First-principles data

We ran DFT (LDA) on zinc-blende CaTe (at 1.5 GPa) and found that its one-third of the trace of the high-frequency dielectric tensor is 4.377, its mean long-wavelength refractive index is 2.092 and its signed birefringence (n$_{ε}$ − n$_{ω}$) is 0.000.
When AlRhF$_{6}$ [R$\bar{3}$, rhombohedral] (under uniaxial strain of -1.5% in the [1$\bar{1}$00] direction) is calculated with vdW-DF-C09, the strain energy is 0.683 meV per atom and the uniaxial stress σ (positive in tension) is -1.411 GPa.
We ran DFT-r2SCAN on SrMgO$_{2}$ [P3$_{1}$21, trigonal] and found that its electron effective mass m* is 0.41 m_0.
When BaPdHgIn [R3m] is calculated with AM05, the N(E) within ~0.2 eV of E$_{F}$ is 0.592 states/eV per atom and the mean carrier speed at the Fermi energy is 4.730 10⁵ m/s.